Calculated properties

According to rev-vdW-DF2, 1T-molybdenum disulfide has a density of states within about 0.2 eV of the Fermi level of 0.441 states/eV per atom and a mean Fermi velocity of 3.789 10⁵ m/s. According to r2SCAN, orthorhombic SrLi$_{2}$Pd [No. 63] has a density of states within about 0.2 eV of the Fermi level of 0.348 states/eV per atom, a shear modulus (Hill average) of 13.86 GPa, a Young's modulus (Hill average) of 35.61 GPa, a Poisson's ratio (Hill average) of 0.285, a longitudinal speed of sound in a polycrystal of 3.549 km/s and a transverse speed of sound in a polycrystal of 1.946 km/s. At the rev-vdW-DF2+SOC level, VCu [Pm-3m] (on the lattice of VRu) shows a density of states within about 0.2 eV of the Fermi level of 1.125 states/eV per atom. At the SOGGA11 level, tetragonal Mo$_{4}$TaN$_{4}$ [No. 87] shows a density of states within about 0.2 eV of the Fermi level of 0.364 states/eV per atom.